Simulation summary

crystal & space group & case & theory & remark & result & experimental value \\
\hline
D019 WCo$_{3}$ & P6$_{3}$/mmc, no. 194 & - & PET-OMat-S (machine-learned potential) & without LO-TO splitting & highest zone-center phonon frequency 298 cm-1 & - \\
MgY$_{3}$N & Pm$\bar{3}$m, no. 221 & (001) biaxial strain, ε = +3% & r2SCAN meta-GGA & - & energy relative to the unstrained cell 15.70 meV/atom; mean in-plane stress, positive in tension 3.377 GPa & - \\
HfIrPtNi & Pmmm, no. 47 & - & MACE-MPA-0 (machine-learned potential) & - & shear modulus (Hill average) 120.5 GPa; Young's modulus (Hill average) 309.1 GPa; Poisson's ratio (Hill average) 0.282; longitudinal speed of sound in a polycrystal 4.802 km/s; transverse speed of sound in a polycrystal 2.645 km/s; elastic Debye temperature 355.5 K & - \\
beta-Ti$_{3}$Au & - & - & DFT (PBEsol) & - & density of states within about 0.2 eV of the Fermi level 0.938 states/eV per atom & - \\
Ba$_{4}$Hf$_{3}$PbO$_{12}$ & P4/mmm, no. 123 & - & DFT (PBEsol) & - & formation energy -3.01 eV/atom & - \\
SrMnAs & P4/nmm, no. 129 & - & HSE06+D3(BJ) & not the ground state; doubtful: it relaxed to a cell whose proportions differ from the given one's by over 8% & density of states within about 0.2 eV of the Fermi level 0.250 states/eV per atom; spin polarisation near the Fermi level -94.94 %; shear modulus (Hill average) 38.64 GPa; Young's modulus (Hill average) 91.27 GPa; elastic constant C11 115.0 GPa; elastic constant C12 32.45 GPa & - \\
GaAlAsSb & P3m1 & - & PET-OMat-S (machine-learned potential) & - & elastic constant C44 26.26 GPa; Poisson's ratio (Hill average) 0.254; Vickers hardness (empirical estimate) 4.806 GPa; longitudinal speed of sound in a polycrystal 4.597 km/s; transverse speed of sound in a polycrystal 2.641 km/s; elastic Debye temperature 292.2 K & - \\
CsCl-type rhodium aluminide & - & (110) biaxial strain, ε = -3% & r2SCAN meta-GGA & - & volume 12.7 Å³/atom & - \\
YScN$_{2}$ & Pmmn, no. 59 & - & HSE06 hybrid DFT & - & calculated smallest direct gap 0.984 eV & - \\
MgMo2S4 & Fd-3m & - & DFT (PBEsol) & - & bulk modulus 110 GPa & - \\
Ga$_{4}$P$_{2}$AsSb & I$\bar{4}$2m, no. 121 & - & DFT (PBEsol) & - & hole mass (harmonic mean over directions) 0.113 m_e; shear modulus (Hill average) 43.46 GPa; Young's modulus (Hill average) 108.2 GPa; elastic constant C11 111.4 GPa; elastic constant C12 50.10 GPa & - \\
Mg2Hg4TeSe5 & Cm & - & HSE06 hybrid DFT & - & formation energy -0.64 eV/atom & - \\
Ba2PtH4 & I4/mmm & - & PET-OMat-S (machine-learned potential) & without LO-TO splitting & highest zone-center phonon frequency 1926 cm-1 & - \\
germanium diselenide (GeSe$_{2}$) & P6$_{3}$mc, no. 186 & - & rVV10 & doubtful: it relaxed to a cell whose proportions differ from the given one's by over 8% & volume 23.2 Å³/atom & - \\
Mn$_{4}$STe$_{3}$ & R3m, no. 160 & - & DFT (PBEsol) & not the ground state & density of states within about 0.2 eV of the Fermi level 0.650 states/eV per atom; spin polarisation near the Fermi level -41.83 %; largest spin moment on one atom 4.307 μB & - \\
In$_{2}$Ni$_{2}$BiSb & P$\bar{4}$m2, no. 115 & - & HSEsol & - & volume 20.0 Å³/atom & - \\
Ba$_{2}$SrTiSn$_{2}$O$_{9}$ & P$\bar{3}$m1, no. 164 & - & r²SCAN+D3(BJ)-ATM & - & formation energy -2.83 eV/atom & - \\
alpha-Sn & Fd-3m & -1% uniaxial strain along [110] & r2SCAN meta-GGA & - & density 5.594 g/cm³; mean distance to the nearest neighbour 2.836 Å; shortest distance from Sn to its first shell of neighbours 2.836 Å; longest distance from Sn to its first shell of neighbours 2.843 Å; mean transverse strain 0.242 % & unstrained Sn (α, Fd-3m): density 5.8 g/cm³ (293 K) \\
NaAgMgSnS$_{4}$ & I$\bar{4}$, no. 82 & - & DFT (PBEsol) & - & lowest optical phonon at the zone centre (negative if imaginary) 50.96 cm⁻¹ & - \\
HfNi6Al & P4/mmm & - & DFT (PBEsol) & - & elastic constant C33 270.8 GPa; elastic constant C44 134.3 GPa; Poisson's ratio (Hill average) 0.301; longitudinal speed of sound in a polycrystal 5.744 km/s; transverse speed of sound in a polycrystal 3.067 km/s; elastic Debye temperature 449.8 K & - \\
RbPbIrH$_{6}$ & P3m1, no. 156 & - & DFT (PBEsol) & - & calculated smallest direct gap 2.140 eV & - \\
Sr2PdPtO6 & P312 & - & AM05 & - & mean electron effective mass 1.72 m_e & - \\
magnesium germanium phosphide (MgGeP$_{2}$) & I$\bar{4}$2d, no. 122 & - & SevenNet-0 (machine-learned potential) & - & formation energy -0.33 eV/atom & - \\
Ba$_{2}$OsO$_{6}$ & P$\bar{3}$m1, no. 164 & - & r2SCAN meta-GGA & - & formation energy -2.12 eV/atom & - \\